Calculated properties

Q: What does r2SCAN give for Y6PtCu5 (Cmmm)?
A: The mean Bader charge (Y) is 1.55 e, the mean Bader charge (Pt) is -2.27 e and the mean Bader charge (Cu) is -1.41 e.

Q: What does r2SCAN give for Ca3In2 (P4_2/mnm)?
A: The mean Bader charge (Ca) is 1.21 e and the mean Bader charge (In) is -1.81 e.

Q: What does r2SCAN give for AgIn3 (R-3m)?
A: The mean Bader charge (Ag) is -0.28 e and the mean Bader charge (In) is 0.09 e.

Task: estimate the r2SCAN result for Na4Si2Se5 (P-1).
Answer: mean Bader charge (Na) 0.86 e, mean Bader charge (Si) 1.66 e and mean Bader charge (Se) -1.35 e

Q: What does r2SCAN give for HfRuIr2 (P4/mmm)?
A: The mean Bader charge (Hf) is 1.83 e, the mean Bader charge (Ru) is -0.20 e and the mean Bader charge (Ir) is -0.81 e.

Q: What does r2SCAN give for Y2Hf3Si4 (P2_1/c)?
A: The mean Bader charge (Y) is 1.57 e, the mean Bader charge (Hf) is 1.24 e and the mean Bader charge (Si) is -1.72 e.

Q: What does r2SCAN give for MnFePt2 (P4/mmm)?
A: The mean Bader charge (Mn) is 0.93 e, the mean Bader charge (Fe) is 0.80 e and the mean Bader charge (Pt) is -0.87 e.

Q: What does r2SCAN+rVV10 give for Rb3Sc3HfS8 (R-3m)?
A: The mean Bader charge (Rb) is 0.81 e, the mean Bader charge (Sc) is 1.89 e, the mean Bader charge (Hf) is 2.27 e and the mean Bader charge (S) is -1.30 e.